## ScCu5 in F-43m, cubic, v_Sc×, Cu-rich limit, 48-atom supercell
DFT (r2SCAN) results
remark: doubtful
formation energy E_f: 2.4 eV

## In2GaP3 in Pmn21, orthorhombic, Ga_P× (next to 4 In), 24 atoms per supercell, pure elements as reference
DFT (r2SCAN) results
remark: doubtful
formation energy E_f: 2.4 eV

## Zr4GaSnN2 in P-6m2, hexagonal, Zr_i×, 32 atoms per supercell, pure elements as reference
r²SCAN+SOC results
remark: doubtful: it includes the strain energy of another functional's geometry
formation energy E_f: 1.6 eV

## Y3Ag3SnSe8 in R-3m, rhombohedral, v_Y×, 30 atoms per supercell, pure elements as reference
DFT (r2SCAN) results
formation energy E_f: 7.1 eV

## YRh2Sn in P4/mmm, neutral Sn vacancy, 32-atom cell, from the pure elements
DFT (r2SCAN) results
formation energy E_f: 1.4 eV

## SrAuSi in P63/mmc, hexagonal, v_Au×, 24 atoms per supercell, pure elements as reference
r²SCAN+SOC results
remark: doubtful: it includes the strain energy of another functional's geometry
formation energy E_f: 2.4 eV

## LaNiO3 in Imma, orthorhombic, v_La×, 40 atoms per supercell, pure elements as reference
DFT (r2SCAN) results
formation energy E_f: 11.9 eV

## ordered Hg0.5Cd0.5S0.5Te0.5 in R3m, rhombohedral, v_Te×, 28 atoms per supercell, pure elements as reference
DFT (PBEsol) results
formation energy E_f: 1.5 eV

## Ti3MnRh2 in P4/mmm, tetragonal, v_Ti× (8-fold site), 24 atoms per supercell, pure elements as reference
r²SCAN+rVV10 results
formation energy E_f: 1.9 eV

## Pd3NiSe4 in P42/m, neutral Se vacancy, 32-atom cell, from the pure elements
DFT (PBEsol) results
formation energy E_f: 3.0 eV

## Sc4CN in P2/m, monoclinic, N_i×, 24 atoms per supercell, pure elements as reference
DFT (r2SCAN) results
formation energy E_f: -2.8 eV

## K2NaInI4 in P2/m, monoclinic, v_K× (site 1 of 2), 32 atoms per supercell, pure elements as reference
r²SCAN+D3(BJ)-ATM results
formation energy E_f: 3.3 eV